{"compound": "In(OH)(H2O)5²⁺ (aq)", "system": "S = 0 state in an octahedral environment", "method": "ωB97M-V/SMD//B3LYP-D4 with no outer waters", "bond order between indium and coordinated OH⁻ from Wiberg analysis": 0.62, "lowest Wiberg index between indium and an aqua ligand": 0.29, "In–H₂O Wiberg bond order (highest value)": 0.30}